Simulation summary

Formula & Symmetry & Case & Method & Remark & Result \\
\hline
amorphous oxide of In and Zn in the atomic ratio 2:1 & - & O atom (bonded to 4 In; 3.63 Å from the defect) at interstitial H (charge +1; as a hydroxyl; nearest metals Zn at 2.4 Å, In at 2.6 Å, Zn at 2.8 Å, In at 2.9 Å and In at 2.9 Å) & LAK on r2SCAN geometries & such values missed their lab check; a learned potential made the glass & nuclear quadrupole coupling constant C_Q of ¹⁷O -2.48 MHz \\
amorphous SiO$_{2}$ slab bearing 4.1 OH per square nanometer of surface & - & band of the antisymmetric C-H stretch of CH2 bonded to C and N (the lower in wavenumber of 2 such; one mode per cell) at the reacting site before the step O-H* + (O)2Hf(NEtMe)2* → (O)3Hf(NEtMe)* + HNEtMe (earlier: Hf(NEtMe)4 binds at O-H and loses NEtMe as HNEtMe, then the grafted group loses NEtMe as HNEtMe to another O-H), 1.5 nm² surface cell & rev-vdW-DF2 & not checked against measurements; one small patch, and a learned potential made the glass & infrared intensity per cell for polarization perpendicular to the surface 18 km/mol \\
amorphous oxide of Ga and Zn in the atomic ratio 1:1 & - & O atom (of a hydroxyl; neighbours Zn at 1.88 Å (which has 4 O), Zn at 1.98 Å (4 O); H at 0.986 Å; 0.99 Å from the defect) at interstitial H (charge -1; as a hydroxyl; nearest metals Zn at 2.2 Å, Zn at 2.4 Å, Ga at 2.5 Å, Ga at 3.0 Å and Ga at 3.0 Å) & r²SCAN & such values missed their lab check; a learned potential made the glass; metals trap two of the electrons; includes a lasting rearrangement of the glass & nuclear quadrupole coupling constant C_Q of ¹⁷O 6.77 MHz; quadrupolar asymmetry parameter η$_{Q}$ 0.28 \\
Si & Fd$\bar{3}$m & Mg interstitial at the perfect screw dislocation, Burgers vector 1/2⟨110⟩, line along ⟨110⟩, core structure: glide set, reconstructed with a double period, one defect per 15.4 Å of line & HSE06 on r2SCAN geometries & not checked against measurements; an electronic state is unsure & most stable charge state at the dislocation core with the Fermi level at mid-gap 1 e; ground-state charge of the defect in bulk material away from the dislocation, E$_{F}$ at the middle of the band gap 2 e; Fermi level above the bulk VBM at which the defect at the core changes between charge states +2 and +1 0.51 eV; Fermi level above the bulk VBM at which the defect at the core changes between charge states +1 and 0 0.74 eV; +2/+1 charge-state transition energy in the bulk crystal, away from the dislocation, referenced to the bulk valence band edge 0.92 eV \\